r2SCAN, of the electrons alone, at long wavelengths run on Al₂O₃ (C2/m) finished: birefringence = 0.053, refraction index = 1.534 [experimental value: Al2O3 (corundum, R-3c): size of the birefringence = 0.008 (single crystal, visible), refractive index = 1.76 (average value)]
B3LYP, of the electrons alone, at long wavelengths run on Al₃AuPd₂Ti₃Li₂ (Imm2) finished: birefringence = 0.091, refraction index = 4.729